Computed values

Within HSE06, Si7C (Amm2, orthorhombic) is found to have a density of states within about 0.2 eV of the Fermi energy of 0.035 states/eV per atom.